Simulation summary

When a surface Zn atom (bonded to 4 O; 1.3 Å below the adsorbate-free surface's top heavy atom) beside the adsorbed product of the step O-H* + GaCl3 → O-GaCl2* + HCl on hydroxylated wz-ZnO(0001) (5.6 μ-OH nm⁻²) (adsorbed at an areal density of 0.92/nm²) is calculated with r²SCAN ΔSCF on r²SCAN+rVV10 geometries (remark: its lab check passed, but had no case like this; the slab has an unscreened polarization field; the slab's own field lowers the top's lines by roughly 0.2 eV against the substrate's; its calibration, in a metal, may not carry over; the product may have lower forms), the BE(Zn 2p3/2) relative to E_vac of the surface prior to adsorption (single-line experimental calibration) is 1024.76 eV.